First-principles data

Formula	Space group	Case	Functional	Remark	Quadrupole coupling eQVzz/h of ⁴⁷Ti [MHz]
rutile titanium dioxide	No. 136	Co-on-Ti substitution (CoTi), charge 0, spin 1/2, about C1 symmetry, nucleus: Ti with 6 O at 1.88 to 2.01 Å, 3.5 Å from the atom with the most spin	PBEsol on HSE06 geometries	not checked against measurements; a lower, rearranged state exists	-20.1